Simulation summary

Task: estimate the r2SCAN meta-GGA result for K2BaPbF8 (space group P2/m).
Answer: me* (2° from [100]) 1.2 m_0, electron effective mass in a direction tilted 2 degrees from the perpendicular to the ab plane 1.9 m_0 and effective electron mass in the b direction 2.6 m_0

Task: estimate the r²SCAN+rVV10 result for Cs4Al2S5 (space group P-1).
Answer: electron effective mass me* at 19° to [101] 0.43 m_0, electron effective mass me* at 8° to [1−1−1] 0.54 m_0 and electron effective mass me* at 25° to [11−1] 0.92 m_0